According to LDA on r2SCAN+rVV10 geometries, a Pca21 Hf$_{0.5}$Zr$_{0.5}$O$_2$(001) capacitor with NiO$_2$-terminated LaNiO$_3$(001) electrodes under short-circuit boundary conditions (8 cation planes thick, ordered alloy, cubic perovskite LaNiO3 strained to fit the film, abrupt single-domain model, polarization counted from cubic fluorite) (remark: the same calculation in HSE06 missed its lab check; the electrode is strained by up to 6.2%; an electrode reconstructed; a band edge is near the Fermi level in r2SCAN+rVV10, so carriers may spill into the film) has an electron injection barrier at the electrode from which the polarization points away of 3.84 eV, a φ$_{Bn}$ at the interface where P points from the film into the electrode of 3.84 eV, a hole Schottky barrier height with polarization pointing away from the interface of 0.15 eV and a p-type SBH (polarization into the interface) of 0.14 eV.

At the binary-encounter-Bethe (BEB) theory on Hartree-Fock orbitals with an ωB97M-V threshold level, gaseous AlH3(thf) (name: trihydrido(tetrahydrofuran)aluminium) (remark: this method missed its lab check) shows a peak electron-impact total ionization cross section (TICS) of 15.1 Å².

At the rev-vdW-DF2 level, the band of the antisymmetric Hf-O stretch of O bonded to four Hf (one mode per cell) at the reacting site after the step HfCl3* → HfCl2* + Cl* (earlier: HfCl4 dissociates at its bond to Cl) on clean ($\bar{1}$11) surface of HfO$_2$ in the monoclinic phase (1.3 nm² supercell) (remark: such values missed their lab check in r2SCAN+rVV10; the product may have lower forms; less sure, as it couples to atoms that were held) shows a harmonic vibrational wavenumber ν̃ of 544 cm^-1.

At the r2SCAN meta-GGA level, a Ga atom (bonded to 5 O and 1 H; to 5 O without the defect; 1.80 Å from the defect) at interstitial H (charge -1; as H on metal; nearest metals Zn at 1.7 Å, Ga at 1.8 Å, Zn at 3.1 Å, Zn at 3.2 Å and Ga at 3.2 Å) in non-crystalline Ga-Zn oxide of metal composition Ga:Zn = 1:1 (remark: not checked against measurements; a learned potential made the glass; usually not the lowest form at this charge; without the cell's charged background, about 0.2 eV higher per unit of positive charge; with the core hole its sign may differ) shows a Ga 1s XPS binding energy shift (initial-state approximation) referenced to the mean of all Ga sites in the defect-free film of -0.33 eV and an initial-state Ga 1s core-level shift (CLS) from the same atom's binding energy in the pristine structure of -0.42 eV.

At the r2SCAN meta-GGA level, a Ga atom (with a share of the trapped electrons; neighbours O at 1.89, 1.91 and 1.92 Å; nearest metal Ga at 2.44 Å; 4.76 Å from the defect) at interstitial H (charge -1; as a hydroxyl; nearest metals Ga at 2.2 Å, In at 2.6 Å, Ga at 2.8 Å, Ga at 2.8 Å and Ga at 3.1 Å) in non-crystalline In-Ga oxide of metal composition In:Ga = 1:5 (remark: such values missed their lab check; a learned potential made the glass; metals trap two of the electrons, and in HSE06 such forms are almost never as stable as charge +1; includes a lasting rearrangement of the glass) shows a ⁷¹Ga C_Q of -29.2 MHz and an asymmetry parameter of the nuclear quadrupole interaction of 0.16.

At the r2SCAN on r2SCAN+rVV10 geometries level, a surface Ga atom (bonded to 3 N, and to O of the adsorbate; level with the adsorbate-free surface's top heavy atom; one of 2 alike) beside reacted RuO4 (split into O3Ru (on Ga and N) and O (on Ga)) on bare GaN(10-10) (coverage 1.01 per nm²) (remark: other products may be lower) shows a ground-state partial charge on Ga from Bader analysis of 1.66 e, a Bader charge on core-ionised Ga, counting the hole's positive charge of 1.98 e and a spread of initial-state Ga 2p3/2 binding-energy shifts over like sites (maximum minus minimum) of 0.19 eV.

According to PBEsol ΔSCF on r2SCAN geometries, Ag on Zn's site next to Al on Zn's site in zinc-blende ZnS [F-43m] (charge 0, atom: S with 1 Al at 2.23 Å, 2 Zn at 2.34 Å and 1 Ag at 2.51 Å, 2.2 Å from the defect) (remark: such values missed their lab check, which had only other elements) has a S 2p binding energy shift with respect to the pristine bulk of 0.03 eV.

According to r2SCAN+rVV10, a surface Si atom (bonded to 3 O, and to O of the adsorbate; 1.6 Å below the adsorbate-free surface's top heavy atom) beside reacted Hf(OiPr)4 (split into C9H21HfO3 (on O) and C3H7O (on Si)) on amorphous SiO$_2$ with a surface OH density of 4.1 nm⁻² (0.34 nm⁻² coverage) (remark: one small patch, and a learned potential made the glass; the surface is metastable, as it has a lower form; other products may be lower) has a smallest bonded Si–O distance of 1.61 Å, a length of the longest silicon–oxygen bond of 1.63 Å and a d(Si–O_ads) of 1.64 Å.